We ran r²SCAN on the (112) surface of AcNiC2 in P4/nmm (no spin) and found that its γ_surf is 0.64 J m-2.
We ran r²SCAN on Ta5C4H(001) surface in I4/m and found that its γ_surf is 1.83 J m-2.
When Y3Sc7O14(502) surface in Amm2 is calculated with r²SCAN, the γ_surf is 1.37 J m-2.
We ran r²SCAN on Nd7VO4Se8(010) surface in Pbam and found that its γ_surf is 0.65 J m-2.
When LiGdSi2N4(110) surface in I-4 is calculated with r²SCAN (remark: may be polar), the γ_surf is 2.14 J m-2.
We ran r²SCAN on the (113) surface of W3BeB3 in Cmcm and found that its γ_surf is 2.56 J m-2.
When PrRhGe2(001) surface in Cmcm is calculated with r²SCAN, the γ_surf is 1.13 J m-2.
When Pd7PtIn2Al2(101) surface in Pm is calculated with r²SCAN+rVV10, the γ_surf is 1.78 J m-2.